When IrSiO4 (P-421m) is calculated with DFT-PBE, the shear modulus is 145 GPa and the E is 367 GPa.

Experiment gives BaMoO3 (Pm-3m) a shear modulus of 94 GPa (cubic perovskite). When cubic BaMoO₃ is calculated with DFT (r2SCAN), the shear modulus is 96 GPa and the E is 245 GPa.

When Ir2ZrGa (I4/mmm) is calculated with DFT-PBE, the shear modulus is 77 GPa and the E is 206 GPa.

We ran DFT (r2SCAN) on WNi2Os (Pmmn) and found that its shear modulus is 111 GPa and its E is 297 GPa.